Calculations on CaZnP in #12 (under uniaxial strain of +3% in the [010] direction) with HSE12s yield a lowest q = 0 optical phonon frequency ν_opt (minus sign if imaginary) of 123.4 cm⁻¹.

With GGA-PBEsol, we obtain for Ta4GaC2P in #187 a lowest q = 0 optical phonon frequency ν_opt (minus sign if imaginary) of 80.72 cm⁻¹, a phonon-limited basal-plane resistivity at 300 K of 14.81 uOhm cm, a phonon contribution to the c-axis resistivity at 300 K of 56.99 uOhm cm, an EPC constant λ of 0.428 and an electron mean free path at 300 K of 7.383 nm.

Calculations on NaTe in #160 with GGA-PBEsol yield a lowest q = 0 optical phonon frequency ν_opt (minus sign if imaginary) of 45.73 cm⁻¹.

With r²SCAN, we obtain for CGe2Si5 in #156 (+2.25% [11-20]/[1-100] shear strain) a lowest q = 0 optical phonon frequency ν_opt (minus sign if imaginary) of 77.26 cm⁻¹.

Calculations on BaGaAlSe4 in P4/nbm (+1.5% biaxial strain in the (001) plane) with HSE yield a lowest q = 0 optical phonon frequency ν_opt (minus sign if imaginary) of 36.20 cm⁻¹.

Calculations on ZrTiPt2Si2 in P-4m2 (-0.8% biaxial strain in the (100) plane) with r²SCAN+D3(BJ) yield a lowest q = 0 optical phonon frequency ν_opt (minus sign if imaginary) of 106.8 cm⁻¹, a relative permittivity εr (electronic contribution, averaged over directions) of 15.59 and a long-wavelength refractive index n∞ averaged over polarisation directions of 3.948.

With LDA, we obtain for BaPbSe2 in #194 a lowest q = 0 optical phonon frequency ν_opt (minus sign if imaginary) of 35.46 cm⁻¹.

Calculations on Pb2In2STe4 in #160 with rVV10 yield a lowest q = 0 optical phonon frequency ν_opt (minus sign if imaginary) of 13.95 cm⁻¹.

Calculations on CoSi in #62 (biaxially strained by -2.4% in the (001) plane) with r²SCAN yield a lowest q = 0 optical phonon frequency ν_opt (minus sign if imaginary) of 148.0 cm⁻¹.

Calculations on Na3CdF6 in #146 with HSE yield a lowest q = 0 optical phonon frequency ν_opt (minus sign if imaginary) of -126.7 cm⁻¹.

Calculations on As2Se3 in #12 (ε = +3% along [100], all other strain components zero) with r²SCAN+D3(BJ) yield a lowest q = 0 optical phonon frequency ν_opt (minus sign if imaginary) of 43.37 cm⁻¹.

With r²SCAN, we obtain for CaYPd2 in #123 a lowest q = 0 optical phonon frequency ν_opt (minus sign if imaginary) of 86.93 cm⁻¹.

Calculations on CuAu in P6/mmm with r²SCAN yield a lowest q = 0 optical phonon frequency ν_opt (minus sign if imaginary) of -42.68 cm⁻¹.

With HSE, we obtain for Cs2MgPbS4 in #121 a lowest q = 0 optical phonon frequency ν_opt (minus sign if imaginary) of 35.36 cm⁻¹.

Calculations on TiMg2 in #191 with BEEF-vdW yield a lowest q = 0 optical phonon frequency ν_opt (minus sign if imaginary) of -44.80 cm⁻¹.

Calculations on NiCuAl in #38 with GGA-PBEsol yield a lowest q = 0 optical phonon frequency ν_opt (minus sign if imaginary) of 80.47 cm⁻¹.

Calculations on MnSiO3 in #148 (biaxially strained by +0.8% in the (0001) plane) with MACE-MPA-0 (machine-learned potential) yield a lowest q = 0 optical phonon frequency ν_opt (minus sign if imaginary) of 165.4 cm⁻¹.

With LDA, we obtain for MgC2 in #136 (biaxially strained by +1% in the (001) plane, cell otherwise fixed) a lowest q = 0 optical phonon frequency ν_opt (minus sign if imaginary) of -106.8 cm⁻¹, a relative permittivity εr (electronic contribution, averaged over directions) of 4.301, a long-wavelength refractive index n∞ averaged over polarisation directions of 2.074 and a birefringence (ne − no) of -0.164.

Calculations on Sr2PdPt in #160 with HSE yield a lowest q = 0 optical phonon frequency ν_opt (minus sign if imaginary) of 73.04 cm⁻¹.

With r²SCAN, we obtain for Sr3InO in #221 (biaxially strained by +1% in the (001) plane) a lowest q = 0 optical phonon frequency ν_opt (minus sign if imaginary) of 83.15 cm⁻¹, a phonon-limited basal-plane resistivity at 300 K of 68.52 uOhm cm, a phonon contribution to the c-axis resistivity at 300 K of 63.47 uOhm cm, an EPC constant λ of 0.444 and an electron mean free path at 300 K of 4.326 nm.

Calculations on MgRuAgSi in #216 with GGA-PBEsol yield a lowest q = 0 optical phonon frequency ν_opt (minus sign if imaginary) of 130.0 cm⁻¹ and an electron mean free path at 300 K of 5.857 nm.

Calculations on NbS2 in #166 with BEEF-vdW yield a lowest q = 0 optical phonon frequency ν_opt (minus sign if imaginary) of 202.9 cm⁻¹.

Calculations on RuPdP in F-43m with HSE yield a lowest q = 0 optical phonon frequency ν_opt (minus sign if imaginary) of 251.4 cm⁻¹.

With HSE, we obtain for CaPd2P4 in I4/mmm a lowest q = 0 optical phonon frequency ν_opt (minus sign if imaginary) of 64.67 cm⁻¹.